MgAuZn (P-62m); r2SCAN meta-GGA; interband part of Im ε(ω) at a photon energy of 0.5 eV 206; interband part of Im ε(ω) at a photon energy of 0.75 eV 92; interband part of Im ε(ω) at a photon energy of 1 eV 69; interband part of Im ε(ω) at a photon energy of 1.25 eV 39; interband part of Im ε(ω) at a photon energy of 1.5 eV 24; interband part of Im ε(ω) at a photon energy of 2 eV 15
Ta2WMo3 (Cmmm); r2SCAN meta-GGA; interband part of Im ε(ω) at a photon energy of 0.5 eV 27; interband part of Im ε(ω) at a photon energy of 0.75 eV 30; interband part of Im ε(ω) at a photon energy of 1 eV 28; interband part of Im ε(ω) at a photon energy of 1.25 eV 32; interband part of Im ε(ω) at a photon energy of 1.5 eV 32; interband part of Im ε(ω) at a photon energy of 2 eV 19
ScHf2Ti3 (P-62m); r2SCAN meta-GGA; interband part of Im ε(ω) at a photon energy of 0.5 eV 50; interband part of Im ε(ω) at a photon energy of 0.75 eV 51; interband part of Im ε(ω) at a photon energy of 1 eV 35; interband part of Im ε(ω) at a photon energy of 1.25 eV 28; interband part of Im ε(ω) at a photon energy of 1.5 eV 26; interband part of Im ε(ω) at a photon energy of 2 eV 31
SrCoSi (P4/nmm); r2SCAN+rVV10; interband part of Im ε(ω) at a photon energy of 3 eV 8.7; interband part of Im ε(ω) at a photon energy of 5 eV 3.4
ZrCu6Al6 (Immm); r2SCAN meta-GGA; interband part of Im ε(ω) at a photon energy of 0.5 eV 65; interband part of Im ε(ω) at a photon energy of 0.75 eV 40; interband part of Im ε(ω) at a photon energy of 1 eV 28; interband part of Im ε(ω) at a photon energy of 1.25 eV 26; interband part of Im ε(ω) at a photon energy of 1.5 eV 27; interband part of Im ε(ω) at a photon energy of 2 eV 20
AgSnTeS4 (Imma); r2SCAN meta-GGA; interband part of Im ε(ω) at a photon energy of 0.5 eV 7.6; interband part of Im ε(ω) at a photon energy of 0.75 eV 10; interband part of Im ε(ω) at a photon energy of 1 eV 3.9; interband part of Im ε(ω) at a photon energy of 1.25 eV 1.8; interband part of Im ε(ω) at a photon energy of 1.5 eV 3.9; interband part of Im ε(ω) at a photon energy of 2 eV 3.9
Ta2NbGa (P4/mmm); r2SCAN meta-GGA; interband part of Im ε(ω) at a photon energy of 3 eV 19; interband part of Im ε(ω) at a photon energy of 5 eV 12
Sr3Pd3Al8 (Immm); r2SCAN meta-GGA; interband part of Im ε(ω) at a photon energy of 0.5 eV 29; interband part of Im ε(ω) at a photon energy of 0.75 eV 38; interband part of Im ε(ω) at a photon energy of 1 eV 31; interband part of Im ε(ω) at a photon energy of 1.25 eV 28; interband part of Im ε(ω) at a photon energy of 1.5 eV 28; interband part of Im ε(ω) at a photon energy of 2 eV 19
Ba4PdZn3 (Pmm2); r2SCAN meta-GGA; interband part of Im ε(ω) at a photon energy of 0.5 eV 65; interband part of Im ε(ω) at a photon energy of 0.75 eV 40; interband part of Im ε(ω) at a photon energy of 1 eV 29; interband part of Im ε(ω) at a photon energy of 1.25 eV 23; interband part of Im ε(ω) at a photon energy of 1.5 eV 17; interband part of Im ε(ω) at a photon energy of 2 eV 9.3
RuRhAlSi (F-43m); r2SCAN meta-GGA; interband part of Im ε(ω) at a photon energy of 0.5 eV 18; interband part of Im ε(ω) at a photon energy of 0.75 eV 20; interband part of Im ε(ω) at a photon energy of 1 eV 23; interband part of Im ε(ω) at a photon energy of 1.25 eV 22; interband part of Im ε(ω) at a photon energy of 1.5 eV 19; interband part of Im ε(ω) at a photon energy of 2 eV 14
Ti2Ni3Ir3 (Pmmm); r2SCAN meta-GGA; interband part of Im ε(ω) at a photon energy of 3 eV 30; interband part of Im ε(ω) at a photon energy of 5 eV 8.0
Ca2Au7Sn2 (C2/m); r2SCAN meta-GGA; interband part of Im ε(ω) at a photon energy of 3 eV 8.7; interband part of Im ε(ω) at a photon energy of 5 eV 5.1
SrIrAs (I41md); r2SCAN meta-GGA; interband part of Im ε(ω) at a photon energy of 0.5 eV 56; interband part of Im ε(ω) at a photon energy of 0.75 eV 39; interband part of Im ε(ω) at a photon energy of 1 eV 26; interband part of Im ε(ω) at a photon energy of 1.25 eV 28; interband part of Im ε(ω) at a photon energy of 1.5 eV 19; interband part of Im ε(ω) at a photon energy of 2 eV 14
Sm2Mo2C3 (C2/m); r2SCAN meta-GGA; interband part of Im ε(ω) at a photon energy of 3 eV 13; interband part of Im ε(ω) at a photon energy of 5 eV 9.8
Sr2PtGaN (P2_1/m); r2SCAN meta-GGA; interband part of Im ε(ω) at a photon energy of 0.5 eV 52; interband part of Im ε(ω) at a photon energy of 0.75 eV 27; interband part of Im ε(ω) at a photon energy of 1 eV 12; interband part of Im ε(ω) at a photon energy of 1.25 eV 6.7; interband part of Im ε(ω) at a photon energy of 1.5 eV 3.6; interband part of Im ε(ω) at a photon energy of 2 eV 1.8
Ca4Pt2Zn3 (C2/m); r2SCAN meta-GGA; interband part of Im ε(ω) at a photon energy of 0.5 eV 66; interband part of Im ε(ω) at a photon energy of 0.75 eV 44; interband part of Im ε(ω) at a photon energy of 1 eV 35; interband part of Im ε(ω) at a photon energy of 1.25 eV 24; interband part of Im ε(ω) at a photon energy of 1.5 eV 21; interband part of Im ε(ω) at a photon energy of 2 eV 13
GdMnSi (P4/nmm); r2SCAN meta-GGA; interband part of Im ε(ω) at a photon energy of 3 eV 12; interband part of Im ε(ω) at a photon energy of 5 eV 8.9
HoHg3 (P63/mmc); r2SCAN meta-GGA; interband part of Im ε(ω) at a photon energy of 0.5 eV 106; interband part of Im ε(ω) at a photon energy of 0.75 eV 62; interband part of Im ε(ω) at a photon energy of 1 eV 49; interband part of Im ε(ω) at a photon energy of 1.25 eV 34; interband part of Im ε(ω) at a photon energy of 1.5 eV 27; interband part of Im ε(ω) at a photon energy of 2 eV 13
ScAuAl2 (Cmcm); r2SCAN meta-GGA; interband part of Im ε(ω) at a photon energy of 0.5 eV 52; interband part of Im ε(ω) at a photon energy of 0.75 eV 34; interband part of Im ε(ω) at a photon energy of 1 eV 26; interband part of Im ε(ω) at a photon energy of 1.25 eV 20; interband part of Im ε(ω) at a photon energy of 1.5 eV 20; interband part of Im ε(ω) at a photon energy of 2 eV 20
Ag3AuZn (C2/m); r2SCAN meta-GGA; interband part of Im ε(ω) at a photon energy of 0.5 eV 125; interband part of Im ε(ω) at a photon energy of 0.75 eV 53; interband part of Im ε(ω) at a photon energy of 1 eV 26; interband part of Im ε(ω) at a photon energy of 1.25 eV 13; interband part of Im ε(ω) at a photon energy of 1.5 eV 7.3; interband part of Im ε(ω) at a photon energy of 2 eV 3.4
Ir2MnGa (Fm-3m); r2SCAN meta-GGA; interband part of Im ε(ω) at a photon energy of 0.5 eV 25; interband part of Im ε(ω) at a photon energy of 0.75 eV 23; interband part of Im ε(ω) at a photon energy of 1 eV 19; interband part of Im ε(ω) at a photon energy of 1.25 eV 19; interband part of Im ε(ω) at a photon energy of 1.5 eV 16; interband part of Im ε(ω) at a photon energy of 2 eV 20
TaCoIrZn (F-43m); r2SCAN meta-GGA; interband part of Im ε(ω) at a photon energy of 3 eV 21; interband part of Im ε(ω) at a photon energy of 5 eV 11
Sc2NiRhIn4 (Amm2); r2SCAN meta-GGA; interband part of Im ε(ω) at a photon energy of 0.5 eV 54; interband part of Im ε(ω) at a photon energy of 0.75 eV 38; interband part of Im ε(ω) at a photon energy of 1 eV 30; interband part of Im ε(ω) at a photon energy of 1.25 eV 26; interband part of Im ε(ω) at a photon energy of 1.5 eV 22; interband part of Im ε(ω) at a photon energy of 2 eV 17
V4GeC2S (P-6m2); r2SCAN meta-GGA; interband part of Im ε(ω) at a photon energy of 3 eV 11; interband part of Im ε(ω) at a photon energy of 5 eV 15
NbNiGa (P63/mmc); r2SCAN meta-GGA; interband part of Im ε(ω) at a photon energy of 3 eV 16; interband part of Im ε(ω) at a photon energy of 5 eV 10
LaRhZn2 (Cmcm); r2SCAN meta-GGA; interband part of Im ε(ω) at a photon energy of 0.5 eV 49; interband part of Im ε(ω) at a photon energy of 0.75 eV 38; interband part of Im ε(ω) at a photon energy of 1 eV 24; interband part of Im ε(ω) at a photon energy of 1.25 eV 22; interband part of Im ε(ω) at a photon energy of 1.5 eV 22; interband part of Im ε(ω) at a photon energy of 2 eV 18
HfZrAs2 (P63mc); r2SCAN meta-GGA; interband part of Im ε(ω) at a photon energy of 0.5 eV 49; interband part of Im ε(ω) at a photon energy of 0.75 eV 40; interband part of Im ε(ω) at a photon energy of 1 eV 34; interband part of Im ε(ω) at a photon energy of 1.25 eV 32; interband part of Im ε(ω) at a photon energy of 1.5 eV 28; interband part of Im ε(ω) at a photon energy of 2 eV 16
La2Au4Ga3Al (P-4m2); r2SCAN meta-GGA; interband part of Im ε(ω) at a photon energy of 3 eV 8.2; interband part of Im ε(ω) at a photon energy of 5 eV 8.0
Sr2Ga7Al (P-4m2); r2SCAN meta-GGA; interband part of Im ε(ω) at a photon energy of 3 eV 21; interband part of Im ε(ω) at a photon energy of 5 eV 5.1
Zr3Cu4Sn6 (I4/mmm); r2SCAN meta-GGA; interband part of Im ε(ω) at a photon energy of 3 eV 18; interband part of Im ε(ω) at a photon energy of 5 eV 11
Ti3AlN (Cmcm); r2SCAN meta-GGA; interband part of Im ε(ω) at a photon energy of 3 eV 14; interband part of Im ε(ω) at a photon energy of 5 eV 9.0
SrAt3 (P2_1/m); r2SCAN+rVV10; interband part of Im ε(ω) at a photon energy of 0.5 eV 0.00; interband part of Im ε(ω) at a photon energy of 0.75 eV 0.00; interband part of Im ε(ω) at a photon energy of 1 eV 0.00; interband part of Im ε(ω) at a photon energy of 1.25 eV 0.06; interband part of Im ε(ω) at a photon energy of 1.5 eV 0.27; interband part of Im ε(ω) at a photon energy of 2 eV 0.29